{"compound": "triclinic Ti11SrO20", "space_group": "P-1, triclinic", "method": "r²SCAN+U", "largest atomic moment [μB]": 0.62, "magnetisation [T]": 0.00}